Compound; Space group; Theory; Result
Bi₂S₅Sr₂; P3̄m1, no. 164; r2SCAN+rVV10; calculated band gap 1.40 eV
Al₃Os; P6₃/mmc, no. 194; r2SCAN; heat of formation -0.52 eV/atom
MoS2, doped with 10^20.7 cm⁻³ Nb, grown at 1100 °C with anion share 0.7; -; HSE06 defect energies with mass action; "log10 of the hole concentration in cm⁻³ 20.70; log10 dopant solubility [cm^-3] 20.58; dopant chemical potential relative to saturation 0.0890 eV"
B₂CaRh₃; P6/mmm, no. 191; r2SCAN; net magnetization 0.00 μB per atom